Calculated properties

HSE06 ΔSCF on r2SCAN geometries run on α-Al2O3 (space group R-3c), Ni on Al's site, charge +1, atom: Ni with 6 O at 1.88 to 1.90 Å, part of the defect (remark: such values missed their lab check, which had only other elements) finished: Ni 2p core-level shift with respect to the nickel interstitial in the 0 charge state = 9.09 eV
HSE06 ΔSCF on r2SCAN geometries run on monoclinic HfO2, Ni(i) center, charge 0, atom: Ni with 4 O at 1.87 to 2.31 Å and 5 Hf at 2.59 to 2.75 Å, part of the defect (remark: such values missed their lab check, which had only other elements) finished: Ni 2p core-level shift with respect to the nickel interstitial in the +2 charge state = -5.31 eV